Calculated properties

RuOI2 in Immm / r²SCAN+rVV10 / largest atomic moment 0.67 μB / magnetisation 0.00 T / size of the spin polarisation at Fermi level 0.0 % / lead of parallel spins over the best other order -53 meV per magnetic atom
RbZnP in P6_3/mmc / DFT-PBE / theoretical band gap 0.67 eV
RbBF4 in R3m / DFT-HSE06 / theoretical band gap 10.17 eV
CaAuP in F-43m / DFT-r2SCAN / formation energy -0.70 eV/atom
CsAgCl4 in C2/c / r²SCAN+rVV10 / net magnetic moment 0.00 μB/atom
In2TeSe2 in I4_1md / r²SCAN+rVV10 / shear modulus 11 GPa / Young's modulus 28 GPa
LaBiIrO6 in Pc / DFT-r2SCAN / theoretical band gap 0.54 eV
Zr2Cu3Be in P63/mmc / DFT-r2SCAN (remark: the magnetic order is undecided) / largest atomic moment 0.29 μB / magnetisation 0.14 T / size of the spin polarisation at Fermi level 42 % / lead of parallel spins over the best other order 4 meV per magnetic atom
AlVBO4 in Cmcm / r²SCAN+U / theoretical least direct gap 3.02 eV
olivine-type LiCoAsO4 / r²SCAN+U / largest atomic moment 2.61 μB / magnetisation 0.00 T / lead of parallel spins over the best other order -13 meV per magnetic atom
HfCoAs2 in P-3m1 / DFT-r2SCAN / density 9.47 g/cm³ / energy above competing phases 53 meV/atom / cohesive energy 4.85 eV/atom / states at Fermi level 0.47 per eV per atom
RbAu4InS4 in F222 / r²SCAN+rVV10 / density 7.38 g/cm³ / cohesive energy 3.45 eV/atom / states at Fermi level 0.061 per eV per atom